scandium gallium oxide ScGaO<sub>3</sub> (space group C2/c, no. 15) | hybrid DFT (HSE06) | calculated E<sub>g</sub>^dir: 5.415 eV